With revPBE+D3(BJ), we obtain for CsAuBr₃ (space group I4/mmm) (with the lattice vectors of CsAuI₃) an electron effective mass m* of 0.47 m0.